Simulation summary

An N atom (in C4H13N2Si; bonded to 2 C and Si, and to Al of the surface) of the adsorbed product of the step O-H* + SiH(NMe2)3 → O-SiH(NMe2)2* + HNMe2 on chlorinated α-Al2O3(0001), with 5.1 terminal Cl and 5.1 bridging OH per nm² (coverage 0.73 per nm²) was studied in r2SCAN+rVV10 (remark: the product may have lower forms), where its bond length N-C equals 1.50 Å, its bond length N-Si equals 1.85 Å, its bond length N-Al (to the surface) equals 1.90 Å and its height above the adsorbate-free surface's top heavy atom equals -0.4 Å.
Vacancy-assisted diffusion of substitutional Zn on Ca sites in fluorite calcium fluoride (path: the lowest for long-range travel, charge -2) was studied in HSE06 (remark: not checked against measurements), where its migration barrier equals 1.63 eV.
Within r2SCAN with a full core hole, an O atom (neighbours Zn at 2.06 Å (which has 5 O), In at 2.10 Å (6 O), Zn at 2.12 Å (5 O), In at 2.21 Å (6 O)) in non-crystalline InGaZnO4 formed by cooling at 270 kelvin per picosecond (defect-free, quenched sample 6, 1 eV broadening, energy scale calibrated to ZnO's measured peak) (remark: not checked against measurements; a learned potential made the glass) is found to have a peak cross-section of the O K-edge absorption (1st of 3 peaks) of 0.92 Mb, a peak cross-section of the O K-edge absorption (2nd of 3 peaks) of 0.90 Mb and a peak cross-section of the O K-edge absorption (3rd of 3 peaks) of 0.40 Mb.
Within RPBE on r2SCAN geometries, the recoil ejection of OH from the surface of SiO2 (α-cristobalite) (101) with 2.4 (CH3)3SiO– and 2.4 OH per nm² (kick along the outward normal to the group OH as a whole, which has 1 O-Si bond to the surface and whose O lies 4.38 Å below the highest atom, 1.63 nm² cell at 0 K) (remark: not checked against measurements) is found to have a frozen-atom removal energy (to take neutral OH far away with every atom frozen) of 5.58 eV.
A surface Ru atom (bonded to H and 9 Ru; level with the adsorbate-free surface's top heavy atom; one of 3 alike) beside intact adsorbed Hf(OtBu)4 on clean Ru(0001) (coverage 0.63 per nm²) was studied in PBEsol ΔSCF on r2SCAN+rVV10 geometries (remark: its lab check passed, but had no case like this), where its core-level Ru 3d5/2 binding energy (from the Fermi level, calibrated to one measured line) equals 279.66 eV and its core-level Ru 3d5/2 binding-energy shift (relative to the substrate's own line) equals -0.33 eV.
Within PBEsol on HSE06 geometries, Hf-site Rh (RhHf) in m-hafnia (charge +1, spin 1, about C1 symmetry, nucleus: Rh with 6 O at 1.84 to 2.14 Å, part of the defect and with the most spin) is found to have a net spin on the atom (in its Voronoi cell) of 1.002 electrons.
A Ga atom (with a share of the trapped electrons; neighbours O at 1.83, 1.89 and 1.96 Å; nearest metal Zn at 2.55 Å; 1.4 Å from the defect) at an O vacancy (charge 0; the missing O was bonded to 1 Ga and 3 Zn; nearest metals Ga at 1.4 Å, Zn at 1.6 Å, Zn at 2.2 Å, Zn at 2.3 Å and Zn at 3.2 Å) in amorphous Ga-Zn oxide (Ga:Zn = 1:2) was studied in r2SCAN ΔSCF (remark: not checked against measurements; a learned potential made the glass), where its core-level Ga 2p binding-energy shift (relative to its element's mean in the defect-free film) equals -1.09 eV.
A Be–F defect pair (Be_Si–F_i) in 4H-silicon carbide (4H polytype, charge 0, spin 1/2, on the hexagonal site of Si, about Cs symmetry, nucleus: C with 4 Si at 1.88 to 1.89 Å, 2.84 Å from the atom with the most spin) was studied in DD-PBE0 on HSE06 geometries, where its isotropic ¹³C hyperfine coupling a equals 21.3 MHz, its axial ¹³C hyperfine coupling b (A∥ = a + 2b) equals 6.12 MHz and its net spin on the atom (in its Voronoi cell) equals 0.057 electrons.
gaseous SiMeF2 (name: difluoro(methyl)silicon) was studied in binary-encounter-Bethe (BEB) theory on Hartree-Fock orbitals with an ωB97M-V threshold (remark: this method missed its lab check), where its peak total electron-impact ionization cross section equals 7.13 Å².
Within HSE06, a Ca–F defect pair (CaZr–FO) in baddeleyite (zirconium dioxide) (in its lowest form at each charge) (remark: not checked against measurements) is found to have a change in formation energy at a hydrostatic volume change of -1.5% (charge -1, Fermi level at the valence band top) of 142 meV, a change in formation energy at a hydrostatic volume change of +1.5% (charge -1, Fermi level at the valence band top) of -130 meV, a change in formation energy at -2% biaxial strain in the (001) plane (charge -1, Fermi level at the valence band top) of 305 meV, a change in formation energy at +2% biaxial strain in the (001) plane (charge -1, Fermi level at the valence band top) of -271 meV, a change in formation energy at -1% strain under uniaxial stress along [100] (charge -1, Fermi level at the valence band top) of 82 meV and a change in formation energy at +1% strain under uniaxial stress along [100] (charge -1, Fermi level at the valence band top) of -84 meV.
A Ru interstitial (Ru_i) in magnesium aluminum oxide spinel was studied in HSE06 (remark: the guest may have taken a host atom's site), where its distance from the Ru atom to its nearest neighbour, O (charge +4) equals 1.94 Å.
the reaction AlH3(N(CH3)3)* → AlH3* + N(CH3)3* on Rh(111) precovered with 2.5 Me-amd per nm² (1.57 nm² cell, Me-amd: N,N'-dimethylacetamidinate) was studied in harmonic transition-state theory on optB88-vdW//rev-vdW-DF2 (remark: the same calculation in rev-vdW-DF2 missed its lab check on clean surfaces' barriers; no saddle, and the path may rise further; may be too fast, as any rise to the separated fragments isn't counted), where its log10 of the reaction probability per collision from the gas (300 °C, if the layer doesn't block it) equals 0.0.
Within PBEsol on rescaled r2SCAN geometries, (11-20) cleavage of hexagonal Zn (zinc) (space group P63/mmc) (cut between atomic planes 1.30 Å apart) (remark: not checked against measurements) is found to have a rigid work of separation (both faces together, unrelaxed) of 2.63 J/m² and a peak traction (in rigid separation, estimated at r2SCAN's peak opening) of 15.9 GPa.
the reaction ZrF* + H* → Zr* + HF* on Si-terminated ZrSi2(021) (axes c < a < b) was studied in RPBE//rev-vdW-DF2 (remark: the saddle is only one stage's, and another may be higher; DFT didn't follow the whole path; the top lies below the separated reactants or products), where its activation barrier from the separately adsorbed reactants equals 2.50 eV.
the gas-phase reaction Ru(allyl)Cl(CO) + e⁻ → RuCl(CO)⁺ + C3H5 + 2 e⁻ was studied in CCSD(T)//ωB97X-D3(BJ) (remark: not checked against measurements; some of this molecule's thresholds have a large triples correction), where its thermochemical threshold energy at 0 K equals 12.12 eV.
Within r2SCAN+rVV10, a surface Al atom (bonded to 5 Al, and to O and C of the adsorbate; 0.4 Å above the adsorbate-free surface's top heavy atom) beside reacted Mo(CO)6 (split into C6MoO5 (on Al) and O (on Al)) on clean Al(111) (coverage 0.91 per nm²) (remark: other products may be lower) is found to have a shortest bond length Al-Al of 2.78 Å, a longest bond length Al-Al of 2.98 Å, a bond length Al-O (to the adsorbate) of 1.83 Å and a bond length Al-C (to the adsorbate) of 1.92 Å.